compound & space group & case & theory & result \\
\hline
orthorhombic AgMg$_2$F$_5$ & Cmcm & - & DFT-r2SCAN & rms displacement along one axis at 298 K (Ag) 0.128 Å; rms displacement along one axis at 298 K (Mg) 0.088 Å; rms displacement along one axis at 298 K (F) 0.111 Å \\
bornhardtite (tricobalt tetraselenide) & - & at 600 K & DFT-r2SCAN & median free path (heat carriers) 44 nm; median speed (heat carriers) 2.6 km/s; median lifetime (heat carriers) 16 ps \\
rhombohedral SrZrN$_2$ & R$\bar{3}$m & electrons & HSE06 with spin–orbit coupling & Seebeck coefficient at 300 K (doping 1e+18 per cm³) -464 μV/K; Seebeck coefficient at 300 K (doping 1e+19 per cm³) -270 μV/K; Seebeck coefficient at 300 K (doping 1e+20 per cm³) -104 μV/K; Seebeck coefficient at 300 K (doping 1e+21 per cm³) -26 μV/K \\
BaPtV2O8 & P-3 & - & DFT-r2SCAN & mean phonon frequency (Ba) 79 cm-1; mean phonon frequency (Pt) 196 cm-1; mean phonon frequency (V) 417 cm-1; mean phonon frequency (O) 451 cm-1 \\